1. cubic BaGd2O4 (space group #227): r2SCAN formation energy from the elements -3.45 eV per atom
2. Sr2Co0.5Ca0.5WO6 (space group #2), disordered solid solution: r2SCAN+U formation energy from the elements -2.83 eV per atom
3. monoclinic Sn3Se3S (space group #11): r2SCAN+rVV10 formation energy from the elements -0.45 eV per atom
4. InScN (In fraction 0.75) (space group #186), disordered solid solution: r2SCAN formation energy from the elements -0.54 eV per atom
5. La2Cu0.25Pd0.75O4 (space group #139), disordered solid solution: r2SCAN formation energy from the elements -2.84 eV per atom
6. Ti0.25Cr0.75Rh3 (space group #221), disordered solid solution: r2SCAN formation energy from the elements -0.27 eV per atom
7. Y1.5Sc4.5WO12 (space group R-3), random alloy: r2SCAN formation energy from the elements -3.56 eV per atom
8. Ba2Ir0.467Sn0.533O4 (space group #139), disordered solid solution: r2SCAN formation energy from the elements -2.38 eV per atom
9. monoclinic AlVTe2O8 (space group #14): r2SCAN+rVV10 formation energy from the elements -2.02 eV per atom
10. orthorhombic W3O7(PO4) (space group #19): r2SCAN formation energy from the elements -2.34 eV per atom
11. tetragonal Mg2GeSe4 (space group #121): r2SCAN+rVV10 formation energy from the elements -0.90 eV per atom
12. kyanite (Al2SiO5): r2SCAN formation energy from the elements -3.21 eV per atom [experiment: formation enthalpy = -2594.3 kJ/mol, or -3.361 eV/atom (kyanite, 298 K)]
13. Ca4Ir0.25Pd0.75O6 (space group #167), disordered solid solution: r2SCAN formation energy from the elements -2.55 eV per atom
14. LuV0.75Cr0.25O3 (space group #62), disordered solid solution: r2SCAN+U formation energy from the elements -3.24 eV per atom
15. monoclinic V2Se9 (space group #15): r2SCAN+rVV10 formation energy from the elements -0.47 eV per atom
16. orthorhombic BaS3 (barium trisulfide) (space group #18): r2SCAN+rVV10 formation energy from the elements -1.26 eV per atom
17. Sr3V1.75Ti0.25O7 (space group #139), disordered solid solution: r2SCAN+U formation energy from the elements -3.04 eV per atom
18. monoclinic Be2Si2AsP3 (space group #5): r2SCAN formation energy from the elements -0.41 eV per atom
19. Sb1.875Y0.125S3 (space group Pnma), random alloy: r2SCAN+rVV10 formation energy from the elements -0.44 eV per atom
20. orthorhombic Au2SiS3 (space group #36): r2SCAN+rVV10 formation energy from the elements -0.34 eV per atom
21. Cu2Zn0.75Mn0.25SiS4 (space group #31), disordered solid solution: r2SCAN formation energy from the elements -0.69 eV per atom
22. β-stannous pyrophosphate (space group #2): r2SCAN formation energy from the elements -2.06 eV per atom
23. Ca0.5Y0.5Mo6S8 (space group R-3), random alloy: r2SCAN formation energy from the elements -1.05 eV per atom
24. Ru0.25Ir0.75O2 (space group #136), disordered solid solution: r2SCAN formation energy from the elements -1.02 eV per atom